compound; space group; case; method; average DOS within approximately ±0.2 eV of the Fermi level [states/eV per atom]; elastic strain energy [meV atom⁻¹]; σ (uniaxial, tension positive) [GPa]
Co2 Cu1 Hf4; #166; -1.2% [0001] uniaxial strain; PBEsol; 1.024; 0.881; -1.293